1. amorphous SiO2 bearing 4.1 OH groups per square nanometer, C atom (in a molecule with no bond to the surface; bonded to H and 2 C; one of 5 alike) of intact adsorbed PhSH, surface coverage 0.69 nm⁻²: HSE06 ΔSCF on r2SCAN+rVV10 geometries (remark: its lab check passed, but had no case like this; one small patch, and a learned potential made the glass; the surface is metastable, as it has a lower form) BE(C 1s) relative to E_vac of the surface prior to adsorption (single-line experimental calibration) 289.67 eV